With harmonic transition-state theory on r²SCAN+rVV10//rev-vdW-DF2, we obtain for the reaction SiBr* → Br* + Si* on Si-terminated TiSi(210) (axes b < c < a) (remark: the same calculation in rev-vdW-DF2 missed its lab check on barriers) a lg(k$_{fwd}$/s⁻¹) at 200 °C of 11.8, a lg(k$_{fwd}$/s⁻¹) at 300 °C of 11.9, a lg(k$_{fwd}$/s⁻¹) at 400 °C of 12.0 and a log10 of the backward rate constant in site⁻¹ s⁻¹ at 300 °C and unit coverages of 8.7.